{"compound": "CH3OH adsorbed on Rh(111)", "method": "rev-vdW-DF2", "remark": "this method missed its lab check", "adsorbate binding energy (negative = attractive) [eV]": -0.66, "E_f [CH4(g)/H2O(g)/H2(g) reference] [eV]": 0.52}
{"compound": "GaCl3 adsorbed on Ru(0001), with a quarter layer of O in hcp hollows (2×2)", "system": "coverage 0.99 per nm², intact", "method": "vdW-DF2", "remark": "not checked against measurements; counts from the monomer, though the vapour can be largely dimers; at best metastable, as a reacted form is lower in r2SCAN+rVV10", "electronic adsorption energy ΔE_ads, exothermic negative [eV]": -1.49}